DFT results

## Hf(MeCp)2Me(OMe) adsorbed on bare α-MoO3(010), coverage 0.77 per nm², intact
r²SCAN+rVV10 results
remark: electrons probably enter the slab's conduction band, so it's sensitive to the cell and method; at best metastable, as a reacted form is lower in r2SCAN+rVV10
minimum C-O distance between adsorbate C and surface O: 1.38 Å
largest Hf-C bond length change, adsorbed minus free molecule: 0.313 Å
largest Hf-O bond length change, adsorbed minus free molecule: -0.032 Å
largest C-H bond length change, adsorbed minus free molecule: 0.029 Å

## (110) 180° domain wall in tetragonal BaTiO3, under -2.5% biaxial strain in the plane normal to the polar axis
DFT-PBEsol results
remark: the same calculation in r2SCAN+rVV10 missed its lab check
wall width 2ξ of a tanh profile: 3.1 Å

## amorphous SiO2 with 4.1 OH per nm², reaction O-H* + O-SiH2(NEt2)* → (O)2SiH2* + HNEt2 (later ligand exchange; following O-H* + SiH2(NEt2)2 → O-SiH2(NEt2)* + HNEt2; the grafted Si is bonded to one O of the surface), 1.45 nm² cell
rev-vdW-DF2//r²SCAN+rVV10 results
remark: not checked against measurements; may be largely strain; one patch of a glass that a learned potential made
reaction energy including product desorption: 0.25 eV
E_rxn, adsorbed final state, no desorption: -0.22 eV
desorption energy of the gaseous product: 0.48 eV

## gas-phase reaction ZrF4 + H2S → ZrF3(SH) + HF
ωB97M-V//PBE0-D3(BJ) results
remark: not checked against measurements
heat of reaction at 298 K (ΔH, negative if exothermic): 96.1 kJ mol⁻¹
G(products) − G(reactants) at 298 K and 1 bar: 90 kJ mol⁻¹
G(products) − G(reactants) at 500 K and 1 bar: 87 kJ mol⁻¹
G(products) − G(reactants) at 700 K and 1 bar: 84 kJ mol⁻¹